DFT results

formula  case  theory  remark  Ti 2p3/2 binding energy shift relative to the substrate peak [eV]  Ti 2p3/2 core-level shift excluding final-state screening, relative to the same line of the substrate [eV]  final-state contribution to the Ti 2p3/2 core-level shift relative to the substrate peak [eV]
clean TiN(100)  surface Ti atom (bonded to 5 N, and to S of the adsorbate; 0.1 Å below the adsorbate-free surface's top heavy atom) beside intact adsorbed thiophene, adsorbed at an areal density of 0.86/nm²  r2SCAN ΔSCF on r2SCAN+rVV10 geometries  its lab check passed, but had no case like this  0.13  0.17  -0.04
clean C54 TiSi2(001) surface  surface Ti atom (bonded to 8 Si, and to N of the adsorbate; 0.1 Å above the adsorbate-free surface's top heavy atom; one of 2 alike) beside intact adsorbed Hf(NMe2)4, adsorbed at an areal density of 0.64/nm²  r2SCAN ΔSCF on r2SCAN+rVV10 geometries  its lab check passed, but had no case like this; the thin slab distorts; the surface is metastable, as it has a lower form  0.85  1.15  -0.30